Computed values

When MnFeB3 (Cmcm) is calculated with DFT-r2SCAN, the maximum on-site magnetic moment is 2.59 μB, the μ_0M_s is 0.00 T, the absolute spin polarisation at the Fermi level is 0.00 % and the energetic preference for ferromagnetism over the lowest-lying alternative ordering is -77 meV per magnetic atom. When interstitial H in Tm2Rh3Al9 (Cmcm) is calculated with DFT-r2SCAN (remark: 4f moments left out), the binding energy (BE) of one additional H atom is 0.38 eV, the relaxation volume Ω_rel of an interstitial hydrogen atom is 0.9 Å3 and the change in total magnetic moment of the cell on adding one H atom is 0.00 μB. When intermetallic PmCu3 (#194) is calculated with DFT-r2SCAN, the density is 7.96 g cm⁻³, the signed distance to the hull of all other phases (positive above) is 79 meV atom⁻¹ and the total DOS at the Fermi energy is 0.58 per eV per atom. When Be1 Co4 Mg3 O32 P8 Sr4 (#1) is calculated with r2SCAN+U, the incompressibility is 90 GPa. We ran DFT-r2SCAN on a dilute solid solution of germanium in ordered Hf0.75Ti0.25N (#166) and found that its solution energy of Ge relative to its pure element is 2.95 eV, its germanium solution energy E_sol at saturation is 3.41 eV and its ΔV_rel(Ge) is 15.5 Å3. When the (0001) face of intermetallic Nb6Pd7 (#166) is calculated with DFT-r2SCAN, the surface energy γ is 1.65 J m-2. When O6 S2 Ti1 (#147) (non-spin-polarized) is calculated with DFT-r2SCAN, the density is 2.73 g cm⁻³ and the E_coh per atom is 4.88 eV atom⁻¹. We ran r2SCAN+rVV10 on the (001) face of Ba3 He1 In2 O6 (#139) and found that its ionization energy (IE) calculated with a semilocal XC functional is 4.44 eV and its semilocal electron affinity χ = E_vac − E_C is 1.96 eV.